First-principles data

Formula; Symmetry; Case; Theory; Remark; Energy of substitution [eV]
ZrTi4Co; P4/mmm; W substituting for Zr, 1 in 4; BEEF-vdW; doubtful: it includes the strain energy of another functional's geometry; 0.64
MnCuYTe₃; Cmcm; Fe_Mn, on 1 of 6 sublattice sites; r²SCAN+rVV10; -; 1.23
AuZr₂C; P6₃/mmc; B_C, on 1 of 8 sublattice sites; PBEsol; -; 0.92
NiAs-type CuSn; -; Mg_Sn, on 1 of 16 sublattice sites; mBEEF; doubtful: it includes the strain energy of another functional's geometry; -0.20
Al₅Fe₂Ti; I4/mmm; Ga_Al (13-fold site), on 1 of 20 sublattice sites; HSE06; doubtful: the cells may differ in a second way, such as a distortion that only some of them made, so their differences needn't come from the stated change; 0.07
wolframite-type ScTaO4; P2/c; Mn substituting for Ta, 1 in 8; vdW-DF-C09; doubtful: it includes the strain energy of another functional's geometry; 6.20
orthorhombic lanthanum lutetium oxide; -; Hf_La, on 1 of 8 sublattice sites; WC; doubtful: it includes the strain energy of another functional's geometry; 2.85
ZnCa₅O₆; C2/m; Na_Ca (site 3 of 3), on 1 of 20 sublattice sites; PBEsol; -; 4.60
Sn₄ZrS₁₀; -; Cl_S (site 2 of 5) in a sheet, on 1 of 20 sublattice sites; r2SCAN; -; -0.62
Ga₄NP₂Sb; Pmm2; Te_Sb, on 1 of 4 sublattice sites; HSE06; -; -0.23
SnZrScC; P-6m2; N_C, on 1 of 8 sublattice sites; PBEsol; -; -2.35
AlGa₅As₃Sb₃; Cm; Te_As (site 3 of 3), on 1 of 9 sublattice sites; vdW-DF3-opt2; doubtful: it includes the strain energy of another functional's geometry; 0.58
Ga₃Pt₄Sr₂As; C222; Ni_Pt (site 1 of 3), on 1 of 12 sublattice sites; PBEsol; -; 1.07
Sc3VO7; C2221; Mo substituting for V, 1 in 4; r²SCAN+rVV10; -; 1.73
AlZr₃C₂ MAX phase; P6₃/mmc; In_Al, on 1 of 6 sublattice sites; SevenNet-l3i5 (machine-learned potential); -; -0.21
3R-niobium diselenide; -; S_Se (site 1 of 2), on 1 of 32 sublattice sites; r²SCAN+SOC; doubtful: it includes the strain energy of another functional's geometry; -0.50
Al₃Pd₂Sc₃Si; P31m; Ag_Pd, on 1 of 12 sublattice sites; r2SCAN; -; 1.58
CoCa₂C₂N₂; Ibam; Al_Co, on 1 of 4 sublattice sites; PBEsol; -; 2.14
Cd₂CaCs₂O₄; C2/m; F_O (6-fold site), on 1 of 12 sublattice sites; BEEF-vdW; doubtful: it includes the strain energy of another functional's geometry; -1.31
AlNb₂; I4/mcm; Zn_Al, on 1 of 16 sublattice sites; MACE-MPA-0 (machine-learned potential); -; 0.65
ordered Hf₀.₅Zr₀.₅Ga; Cc; Si_Ga (next to 2 Ga, 3 Hf and 4 Zr), on 1 of 16 sublattice sites; BEEF-vdW; doubtful: it includes the strain energy of another functional's geometry; -0.74
Ta₄Hf₃C₇; P-1; Zr_Hf (site 2 of 2), on 1 of 6 sublattice sites; HSE06; doubtful: it includes the strain energy of another functional's geometry; 0.06
Pt₄BaSi₄; I4/m; Sr_Ba, on 1 of 4 sublattice sites; PBEsol; -; 0.04
lanthanum diphosphide (LaP₂); Cc; Sr_La (site 3 of 4), on 1 of 8 sublattice sites; vdW-DF2; doubtful: it includes the strain energy of another functional's geometry; 1.06